DFT results

According to DD-r²SCANH, Sr4SSe3 in P2/c, #13 has a computed largest eigenvalue gap in the neighborhood of the Fermi level of 3.918 eV and a computed energy gap between occupied and unoccupied states of 3.918 eV.